Simulation summary

| Formula | Space group | Case | Functional | Remark | log10 of the equilibrium concentration of dissolved C in atoms per host atom at 100 °C | log10 of the equilibrium concentration of dissolved C in atoms per host atom at 400 °C | log10 of the equilibrium concentration of dissolved C in atoms per host atom at 800 °C |
|---|---|---|---|---|---|---|---|
| platinum (Pt) | Fm-3m | C_i, in 1 bar CH4 + 1 bar H2, provided no compound precipitates | r2SCAN meta-GGA | this method missed its lab check on heats of solution; run without spin, though r2SCAN would give the crystal moments | -29.3 | -13.9 | -6.5 |